Calculated properties

SrCu₂Sb₂ (strontium copper antimonide) (space group P4/nmm), (100) surface plane, 6.8 Å thick film by PBEsol => electronic DOS in a window of about ±0.2 eV centered on the Fermi energy 0.383 states/eV per atom
TiSnS₄ (titanium tin sulfide) (space group P2/m), nanosheet, layer number N = 1 by vdW-DF-cx => electronic DOS in a window of about ±0.2 eV centered on the Fermi energy 0.180 states/eV per atom
Nb₂CN (space group P3m1) by PBE => electronic DOS in a window of about ±0.2 eV centered on the Fermi energy 0.719 states/eV per atom
Co-Ni-Cu compound CoNiCu (space group P3m1), (112̄0) surface plane, 3.7 Å thick film by PBE => electronic DOS in a window of about ±0.2 eV centered on the Fermi energy 1.260 states/eV per atom, electron spin polarization in an energy window around EF -73.68 %, highest spin magnetic moment among all atomic sites 1.963 μB
Ag (silver), (001) thin film, ~10 Å thick, outermost Ag replaced by In by PBEsol => electronic DOS in a window of about ±0.2 eV centered on the Fermi energy 0.413 states/eV per atom
Pt-Cu-Al compound Pt₂CuAl₆ (space group I4/mmm), (100) surface plane, 4.2 Å thick film by PBE => electronic DOS in a window of about ±0.2 eV centered on the Fermi energy 0.618 states/eV per atom
Ta₂NbC₃ (tantalum niobium carbide) (space group Immm), (001) surface plane, 9.4 Å thick film by PBE => electronic DOS in a window of about ±0.2 eV centered on the Fermi energy 0.393 states/eV per atom
In4AlN2Sb3 (space group R3m) by r2SCAN+D3(BJ)-ATM (remark: doubtful) => electronic DOS in a window of about ±0.2 eV centered on the Fermi energy 0.183 states/eV per atom
L12 Au₃Cu by PBEsol => electronic DOS in a window of about ±0.2 eV centered on the Fermi energy 0.316 states/eV per atom, average Fermi velocity 8.232 10⁵ m/s
SrZrGaSb (strontium zirconium gallium antimonide) (space group Amm2), (010) surface plane, 8.4 Å thick film by PBE => electronic DOS in a window of about ±0.2 eV centered on the Fermi energy 1.012 states/eV per atom
CdI2-type iron(II) bromide (space group P3̄m1), nanosheet, 2 layers thick by LDA => electronic DOS in a window of about ±0.2 eV centered on the Fermi energy 1.264 states/eV per atom, electron spin polarization in an energy window around EF -100 %, highest spin magnetic moment among all atomic sites 3.328 μB
Rh-Co compound RhCo (space group P6̄m2) by revPBE => electronic DOS in a window of about ±0.2 eV centered on the Fermi energy 1.060 states/eV per atom, average Fermi velocity 3.672 10⁵ m/s, electron spin polarization in an energy window around EF -28.64 %, highest spin magnetic moment among all atomic sites 1.929 μB